At the r²SCAN+rVV10 level, Ag₂MgP₂S₆ in C2/c shows a first moment of the normalized silver partial phonon density of states of 78 cm^-1, a first moment of the normalized magnesium partial phonon density of states of 221 cm^-1, a first moment of the normalized phosphorus partial phonon density of states of 405 cm^-1 and a first moment of the normalized sulfur partial phonon density of states of 257 cm^-1.
According to r2SCAN meta-GGA, CuPS₃ in P4₂/mnm has a first moment of the normalized copper partial phonon density of states of 116 cm^-1, a first moment of the normalized phosphorus partial phonon density of states of 383 cm^-1 and a first moment of the normalized sulfur partial phonon density of states of 259 cm^-1.
At the r2SCAN meta-GGA level, Rb₂Cd(CO₃)₂ in R-3m shows a first moment of the normalized rubidium partial phonon density of states of 97 cm^-1, a first moment of the normalized cadmium partial phonon density of states of 121 cm^-1, a first moment of the normalized carbon partial phonon density of states of 981 cm^-1 and a first moment of the normalized oxygen partial phonon density of states of 470 cm^-1.
According to r²SCAN+rVV10, K₂SmP₂S₇ in C2 has a first moment of the normalized potassium partial phonon density of states of 98 cm^-1, a first moment of the normalized samarium partial phonon density of states of 106 cm^-1, a first moment of the normalized phosphorus partial phonon density of states of 418 cm^-1 and a first moment of the normalized sulfur partial phonon density of states of 237 cm^-1.